Calculated properties

AsTe₃ (Pmmm), constrained to the SbTe₃ lattice by DFT (r2SCAN) (remark: without LO-TO splitting) → highest phonon wavenumber at q = 0 (without LO–TO splitting) 144 cm-1
Cd₃Mg₃SeTe₅ (P3m1) by r2SCAN+D4+SOC → cell volume per atom 32.9 Å^3/atom
AgLaO (P4/nmm) by DFT (r2SCAN) → cell parameter a 4.039 Å, lattice parameter c 7.869 Å, ρ_calc 6.798 g cm⁻³, nearest-neighbor distance averaged over all atoms 2.589 Å, average distance d_avg from La to the 4 nearest atoms 2.366 Å
IrMnSrAs₂ (F222) by DFT (PBEsol) → polycrystalline longitudinal sound velocity 3.909 km s⁻¹, vt (polycrystal) 1.961 km s⁻¹, Debye temperature derived from elastic moduli 244.7 K
AlTlZnSe₃Te (P1), -0.5% equibiaxial strain in (001) by PET-MAD-S 1.6 (machine-learned potential) → lowest q = 0 optical phonon frequency ν_opt (minus sign if imaginary) 57.65 cm-1
Heusler MnPd2Ge (Fm-3m) by DFT (PBEsol) → magnetization M 1.02 Bohr magnetons per atom; vs experiment: saturation moment per atom 0.8 μB (L21, spontaneous magnetisation at 4.2 or 5 K)
ordered Rb₀.₅Na₀.₅ZnP (P3̄m1) by GAM → electron effective mass 0.16 m₀
Al₂GaB₂As₅ (R3m) by DFT (PBEsol) → bulk modulus B0 86 GPa